First-principles data

compound, space group, functional, "electrons per atom (filled shells, La 5d)", "band centre from the valence band top (filled shells, La 5d) [eV]", "electrons per atom (filled shells, La 4f)", "band centre from the valence band top (filled shells, La 4f) [eV]", "electrons per atom (filled shells, Y 4d)", "band centre from the valence band top (filled shells, Y 4d) [eV]"
LaYAc2O6, #14, r2SCAN, 1.2, -1.84, 0.3, -0.86, 1.2, -1.78